formula & system & theory & remark & result \\
\hline
α-cristobalite SiO$_{2}$(101) with a single-silanol surface concentration of 4.9 × 10¹⁴ cm⁻² & reaction Zn-O-H* + Sn(NMe2)4 → Zn-O-Sn(NMe2)3* + HNMe2 (next cycle's ligand exchange; following O-H* + ZnMe2 → O-ZnMe* + CH4 and then O-ZnMe* + H2O → O-Zn(OH)* + CH4; the grafted Zn is bonded to one O and one OH of the surface), 1.63 nm² cell & RPBE//r2SCAN+rVV10 & not checked against measurements & E(pre-reaction complex) − E(surface) − E(gas-phase reactant) -0.20 eV; energy of reaction ΔE$_{r}$ (reactants and products both separated) -0.72 eV; energy of reaction ΔE$_{r}$ at the most favourable site studied (reactants and products both separated) -0.71 eV; reaction energy ΔE$_{r}$ before product desorption, referenced to the separated reactants -0.57 eV; volatile by-product desorption energy -0.15 eV \\
otherwise Cl-covered Ge(001)-2×1 & reaction SbH3(g) → SbH2* + H* (dissociative adsorption) at the two atoms of one dimer (bare Ge and bare Ge), 2.56 nm² cell & r2SCAN+rVV10 & not checked against measurements & adsorption energy before reaction, E(adsorbed) − E(separated) -1.29 eV; reaction energy from separated reactants to product -2.19 eV \\
(110) surface of silicon with every outermost atom terminated by a single hydrogen atom & etch step (*Si)(*SiH)2Si• + HCl(g) → (*Si)(*SiH)2SiCl + H(g) (the dangling bond taking Cl from HCl), 1.25 nm² cell & HSE06-D3(BJ)//r2SCAN+rVV10 & not checked against measurements & E$_{ads}$ = E(surface + reactant) − E(surface) − E(reactant) -0.26 eV; energy of reaction for infinitely separated reactants and products 0.29 eV \\
otherwise H-covered diamond(001)-2×1 & reaction H(g) + NH2* → NH* + H2(g) (abstraction by a radical) at a surface C atom, a neighbouring C bears H, 1.01 nm² cell & ωB97M-V//r2SCAN+rVV10 & not checked against measurements & adsorption energy before reaction, E(adsorbed) − E(separated) 0.05 eV; E$_{rxn}$ (separated products vs. separated reactants) -0.15 eV; energy of the adsorbed products relative to the separated reactants, before desorption -0.22 eV; energy of desorption of the gaseous product 0.07 eV \\
NH$_{2}$/NH-terminated β-Si$_{3}$N$_{4}$(0001) (6.0 NH$_{2}$/nm², 6.0 NH/nm²) & etch step (*N)2(*NH)SiCl + HCl(g) → (*N)(*NH)SiCl2 + *NH (HCl breaking the Si-N back bond (to *N)), 1.50 nm² cell & rev-vdW-DF2//r2SCAN+rVV10 & not checked against measurements; a proton is already shared or passed in the adsorbed state & E$_{ads}$ = E(surface + reactant) − E(surface) − E(reactant) -1.04 eV \\
unterminated a-Al$_{2}$O$_{3}$ slab & etch step *AlF + HF(g) → *AlF-F + H (on 1 O) (HF splitting its H-F bond; once the site has reacted with 1 HF), at a site with one Al that starts bonded to F at 1.66, O at 1.71, O at 1.79 and O at 1.83 Å, 1.11 nm² cell & RPBE//r2SCAN+rVV10 & not checked against measurements; one patch of a glass that a learned potential made & E$_{ads}$ = E(surface + reactant) − E(surface) − E(reactant) -0.49 eV; product energy relative to the separated reactants -0.75 eV \\